First-principles data

According to r²SCAN, TiCrAs (P6̄2m) has a formation enthalpy of -0.62 eV/atom.